compound & space group & system & method & remark & result \\
\hline
GaAl2BAs4 & No. 44 & - & HSE06 hybrid DFT & - & calculated band gap 0.00 eV \\
MgIn2 & No. 139 & +4.5% uniaxial strain along [110] & vdW-DF-cx & doubtful: the differences between the cells may be largely numerical noise or rounding; without LO-TO splitting & top optical phonon 198 cm⁻¹ \\
Ti3HfCN3 & No. 123 & - & r2SCAN meta-GGA & - & density of states within about 0.2 eV of the Fermi level 0.378 states/eV per atom \\
BaIn4GeSi2 & No. 123 & - & DFT (PBEsol) & - & energy of formation -0.07 eV per atom \\
Cd4OTe3 & No. 156 & - & HSE12 & - & volume 30.1 Å³ per atom \\
Se2S & No. 4 & -3.6% biaxial strain in the (001) plane, other dimensions held & HSE06+D3 & doubtful & mean electron mass 0.51 electron masses \\
Ga2Se2Te & No. 109 & +1% biaxial strain in the (100) plane, other dimensions held & MS-PBEl & - & calculated band gap 1.91 eV \\
Pd7Al3 & No. 12 & -0.8% biaxial strain in the (010) plane & r2SCAN meta-GGA & - & volume 14.3 Å³ per atom \\
TiSnPtSe6 & P312 & at 4 GPa & B3LYP & - & calculated smallest direct gap 0.768 eV \\
Ga2ScAl3N4P2 & No. 8 & -1% biaxial strain in the (001) plane & MACE-MPA-0 (machine-learned potential) & - & energy relative to the unstrained cell 1.578 meV/atom; mean in-plane stress, positive in tension -1.737 GPa \\
FeIrNi6 & No. 123 & - & DFT (PBEsol) & - & calculated band gap 0.00 eV \\
FeCo8 & I4/mmm & +1% uniaxial strain along [100] & DFT (PBEsol) & - & volume 10.5 Å³ per atom \\
Ag3NbSeTe3 & No. 160 & - & r2SCAN meta-GGA & - & volume 32.1 Å³ per atom \\
CsY2TlTe4 & No. 187 & - & HSE06 hybrid DFT & - & volume 37.1 Å³ per atom \\
Cs2Sb2TeSe3 & No. 1 & - & HLE17 & - & calculated smallest direct gap 2.111 eV \\
NbSn2PtTe8 & No. 10 & - & MS1 & doubtful: it includes the strain energy of another functional's geometry & energy of formation -0.21 eV per atom \\
Ti7Pb4 & No. 166 & - & MACE-MPA-0 (machine-learned potential) & - & bulk modulus 86 GPa \\
Rh5PtNi4 & No. 156 & -2.4% uniaxial strain along [0001] & r2SCAN meta-GGA & doubtful & energy relative to the unstrained cell 7.821 meV/atom; uniaxial stress, positive in tension -7.652 GPa \\
lead orthogermanate & No. 62 & - & SCAN+rVV10 & doubtful: it includes the strain energy of another functional's geometry & energy of formation -1.52 eV per atom \\
Ru2IrCo3Ni2 & Pmmm & +1.5% biaxial strain in the (001) plane & DFT (PBEsol) & - & longest distance from Ni to its first shell of neighbours 2.584 Å; strain normal to the (001) plane -1.534 % \\
Ti4IrCo & No. 123 & - & MGGAC & doubtful & largest spin moment on one atom 1.221 μB \\
V2Co3Pt & No. 5 & - & PBEsol+DMFT & - & largest lasting moment of a d shell in the paramagnet 0.397 μB; largest instantaneous moment of a d shell 1.872 μB; mass enhancement of the quasiparticles 1.573 \\
TaAu3 & I4/mmm & - & DFT (PBEsol) & - & bulk modulus 210 GPa \\
D0a NbPt3 & - & -1% biaxial strain in the (100) plane & r2SCAN meta-GGA & - & density of states within about 0.2 eV of the Fermi level 0.560 states/eV per atom; energy relative to the unstrained cell 4.934 meV/atom; mean in-plane stress, positive in tension -5.051 GPa \\
AcFeO6Br & P312 & - & r2SCAN meta-GGA & - & calculated band gap 0.00 eV \\
KRb3I4 & Cmmm & - & r2SCAN-L & - & volume 48.0 Å³ per atom \\
TaMn4Mo5 & No. 123 & - & DFT (PBEsol) & - & elastic constant C13 182.3 GPa; elastic constant C33 366.8 GPa; elastic constant C44 67.21 GPa; largest spin moment on one atom 1.196 μB; Poisson's ratio (Hill average) 0.374; longitudinal speed of sound in a polycrystal 5.474 km/s \\
InGaAlSb3 & No. 8 & +3% uniaxial strain along [001], other dimensions held & HSE06 hybrid DFT & - & mean distance to the nearest neighbour 2.715 Å; shortest distance from Sb to its first shell of neighbours 2.685 Å; longest distance from Sb to its first shell of neighbours 2.859 Å \\
bismuth disulfide & No. 12 & - & rev-vdW-DF2 & - & mean electron mass 0.37 electron masses \\
hcp ruthenium metal & - & +1.5% uniaxial strain along [11-20] & r2SCAN meta-GGA & - & density of states within about 0.2 eV of the Fermi level 0.791 states/eV per atom; mean Fermi velocity 6.617 10⁵ m/s; energy relative to the unstrained cell 4.629 meV/atom; uniaxial stress, positive in tension 7.365 GPa \\
UFe2P2 & No. 129 & +1.5% biaxial strain in the (001) plane & r2SCAN meta-GGA & doubtful & lowest optical phonon at the zone centre (negative if imaginary) -259.7 cm⁻¹ \\
Ti3V3MoCo & No. 69 & - & MACE-MPA-0 (machine-learned potential) & doubtful: the cell is unstable against strain in DFT & shear modulus (Hill average) 29.67 GPa; Young's modulus (Hill average) 83.01 GPa; Poisson's ratio (Hill average) 0.399; longitudinal speed of sound in a polycrystal 5.177 km/s; transverse speed of sound in a polycrystal 2.123 km/s; elastic Debye temperature 295.2 K \\